With r2SCAN molecular dynamics, we obtain for one impact of a neutral 25 eV He atom on clean (-111) surface of monoclinic HfO₂ (incident along the normal, aimed at a point 0.1 Å from the highest Hf atom, on a line that passes 1.69 Å from O at the top and 0.10 Å from Hf 0.9 Å below the top, slab at 0 K, depths below the host's highest atom, negative above it) (remark: one trajectory, not a mean) a distance from the projectile to its nearest atom (at 0.4 fs) of 3.20 Å, a distance from the projectile to its nearest atom (at 2.2 fs) of 2.67 Å, a distance from the projectile to its nearest atom (at 4.1 fs) of 2.21 Å, a distance from the projectile to its nearest atom (at 6 fs) of 1.67 Å, a distance from the projectile to its nearest atom (at 8.9 fs) of 1.01 Å and a distance from the projectile to its nearest atom (at 11.4 fs) of 1.59 Å. With ωB97X-D3(BJ), we obtain for gaseous MoO2(OMe) (name: methoxodioxomolybdenum) a Hirshfeld charge on the Mo atom of 0.89 e, a Hirshfeld charge on each lone O on the central Mo of -0.38 e, a Hirshfeld charge on the methoxo ligand of -0.13 e, a Hirshfeld spin population on the Mo atom of 0.94, a Hirshfeld spin population on each lone O on the central Mo of 0.03 and a Hirshfeld spin population on the methoxo ligand of 0.01. With PBE0-D3(BJ)/SMD//B3LYP-D4, we obtain for the aqueous silicon oxynitride etch step in which water breaks the Si-O bond of the model cluster Si(NH₂)(OH)₂-OSiH₃ with the help of H₃PO₄ (3 additional explicit H₂O, etchant at 1 mol L⁻¹, associative reaction path) (remark: this method missed its lab check; probably overstates the barrier, as another protonated group would leave first) a Gibbs energy barrier at 25 °C (largest rise from the reactants or any minimum reached first, even off the path) of 59.6 kJ/mol and a log10 of the Eyring rate per bond in s⁻¹ (25 °C, 1 mol/L of etchant) of 2.4. With HSE06 on r2SCAN geometries, we obtain for a Zn atom (neighbours O at 1.90, 1.92, 1.96 and 2.40 Å; nearest metal Ga at 2.96 Å; 4.17 Å from the defect) at an O vacancy holding one H (charge 0; as H on metal; the missing O was bonded to 2 Ga and 1 Zn; nearest metals Ga at 1.8 Å, Zn at 2.0 Å, Ga at 2.4 Å, Zn at 2.5 Å and Zn at 3.1 Å) in amorphous oxide with a metal composition of In:Ga:Zn = 1:3:6 (remark: not checked against measurements; a learned potential made the glass; it may ionize in a larger cell; the isotropic part lacks core polarization; this form is never the stable one in HSE06) an isotropic ⁶⁷Zn hyperfine coupling of 13.9 MHz, a principal ⁶⁷Zn hyperfine value (smallest in size) of 13.2 MHz, a principal ⁶⁷Zn hyperfine value (middle in size) of 13.4 MHz and a principal ⁶⁷Zn hyperfine value (largest in size) of 15.2 MHz.